[RPBE//r²SCAN+rVV10] bare Rh(111), reaction H2 → H* + H*, 0.99 nm² cell (remark: not checked against measurements; its electronic state is in doubt; r2SCAN+rVV10's magnetism here may be an artefact): ΔE, separated reactants → adsorbed products = -0.69 eV
[RPBE//rev-vdW-DF2] cyclo[CCH(O)CH2CH2CHCH]* → cyclo[CCH(O)CH2CHCHCH]* + H* on Ru(10-11) (remark: not checked against measurements): energy change of the surface reaction, each species adsorbed on its own = -0.32 eV
[RPBE//rev-vdW-DF2] reaction Ir(CH2CHCHCH2)(Cp)* → Ir(CH2CHCHCH2)* + (Cp)* on Ir(211) (remark: this method puts whole depositions too far uphill): energy change of the surface reaction, each species adsorbed on its own = -2.14 eV
[r²SCAN+rVV10] amorphous Al2O3 with 7.2 OH/nm², reaction acetone → C3H5O* + H* (as an enolate), 1.11 nm² supercell (remark: not checked against measurements; one patch of a glass that a learned potential made; other bonds change too; the slab has a lower form): ΔE_r for forming the adsorbed products from the non-interacting reactants, with the surface annealed = -0.70 eV
[optB88-vdW//rev-vdW-DF2] the reaction HF* + O* → OH* + F* on Mo(321) (remark: not checked against measurements): energy change of the surface reaction, each species adsorbed on its own = -1.42 eV
[r²SCAN+rVV10] bare TiN(100), reaction CH3S* → CH3* + S* at a full inhibitor layer of methanethiol (bound by MeSH → CH3S* + ½ H2; 6.2 per nm²), 1.78 nm² cell (remark: this method missed its lab check on layers' densities and losses; the products may lie far above their lowest places): reaction energy with products adsorbed = 0.93 eV
[HSE06-D3(BJ)//r²SCAN+rVV10] hydroxylated α-cristobalite SiO2(101) with 4.9 single silanols per nm², reaction O-Hf(C5H5)(NMe2)2* + H2 → O-HfH(C5H5)(NMe2)* + HNMe2 (co-reactant's ligand exchange; following O-H* + HfCp(NMe2)3 → O-Hf(C5H5)(NMe2)2* + HNMe2; the grafted Hf is bonded to one O of the surface), 1.63 nm² surface cell (remark: not checked against measurements; other bonds change too): energy of reaction between isolated reactants and isolated products = 0.90 eV, energy of the adsorbed products relative to the separated reactants, before desorption = -0.02 eV, desorption energy of the gas-phase product = 0.92 eV
[RPBE//rev-vdW-DF2] CNH2* dissociation into NH2* and C* on W(110) (remark: not checked against measurements): energy change of the surface reaction, each species adsorbed on its own = -0.69 eV
[optB88-vdW//r²SCAN+rVV10] amorphous HfO2 with 6.7 OH/nm², reaction [C4H9O3P]H* + HfCp(NMe2)3 → [C4H9O3P]Hf(C5H5)(NMe2)2* + HNMe2 (HfCp(NMe2)3 = (cyclopentadienyl)tris(dimethylamido)hafnium) at a full inhibitor layer of butylphosphonic acid (bound by BuPO3H2 + OH* → PC4H10O3* + H2O; 3.3 per nm²), less one molecule per cell,, 1.19 nm² supercell (remark: not checked against measurements; one patch of a glass that a learned potential made): ΔE, separated reactants → adsorbed products = -1.49 eV, ΔE, separated reactants → separated products = -1.35 eV
[optB88-vdW//rev-vdW-DF2] loss of one F atom from adsorbed SiCl3F to the surface, forming SiCl3* and F*, on Si-terminated MoSi2(112) in the tetragonal phase (remark: not checked against measurements): energy change of the surface reaction, each species adsorbed on its own = -1.22 eV
[HSE06-D3(BJ)//r²SCAN+rVV10 with a ωB97M-V cluster correction] Si(100)-(2×1), with one H on each dimer atom, reaction Si-H* + MoO2Cl2 → Si-MoO2Cl* + HCl (with one of its O inserted into a bond of the surface), 1.18 nm² cell (remark: not checked against measurements; a structure isn't fully relaxed; other bonds change too): ΔE, separated reactants → separated products = -0.28 eV, E_des of the gaseous product = 0.55 eV
[r²SCAN+rVV10//rev-vdW-DF2] SiHI* dissociation into SiI* and H* on the Si-terminated C49-TiSi2(021) surface (a < c < b) (remark: not checked against measurements): energy change of the surface reaction, each species adsorbed on its own = -0.50 eV